Simulation summary

| Crystal | Symmetry | measured | Theory | Remark | Result |
|---|---|---|---|---|---|
| orthorhombic In2AlN3 | Cmc2_1 | - | hybrid DFT (HSE06) | - | formation energy per atom -0.44 eV per atom |
| monoclinic TlZrF5 | P2_1/c | - | r2SCAN+rVV10 | - | shear modulus 21 GPa; Young's modulus of elasticity 56 GPa |
| olivine dimagnesium silicate | - | bulk modulus 127.3 GPa (298 K, isothermal) | DFT (r2SCAN) | - | bulk elastic modulus 132 GPa |
| triclinic La4MgMo2O12 | P-1 | - | hybrid DFT (HSE06) | without scattering by spins | 300 K lattice thermal conductivity (LTC) along a from the Peierls–Boltzmann equation using HSE06 2.32 W/m-K; bb component of the lattice thermal conductivity tensor at 300 K (BTE with HSE06 force constants) 1.88 W/m-K; phonon thermal conductivity along c at 300 K from Boltzmann transport calculations with the HSE06 hybrid functional 2.30 W/m-K; average isotopically pure lattice thermal conductivity at 300 K (BTE, HSE06) 2.17 W/m-K; largest eigenvalue of the κl tensor at 300 K (HSE06 + BTE) 2.36 W/m-K |
| monoclinic La5Os2O12 | C2/m | - | DFT (r2SCAN) | - | atomic volume 15.2 Å3/atom |
| orthorhombic ZrWRe | Imma | - | DFT (r2SCAN) | - | calculated band-gap energy 0.00 eV |
| Ga4Bi3As | I-42m | - | r2SCAN+rVV10 | - | calculated band-gap energy 0.00 eV |
| Sc5Sb2 | Cmcm | - | r2SCAN+rVV10 | the magnetic order is undecided | magnetic moment per atom 0.05 Bohr magnetons per atom |
| 4H-stannic sulfide | P6_3mc | - | HSE06+D3 | - | atomic volume 21.8 Å3/atom |
| tetragonal barium dioxide | - | formation enthalpy -628 kJ/mol | DFT (r2SCAN) | - | formation energy per atom -2.09 eV per atom |
| Zn4Se3S | R3m | - | DFT (r2SCAN) | - | ion-clamped dielectric constant (r²SCAN) 6.15 |
| AlTiN2 | R-3m | - | DFT (r2SCAN) | - | formation energy per atom -1.57 eV per atom |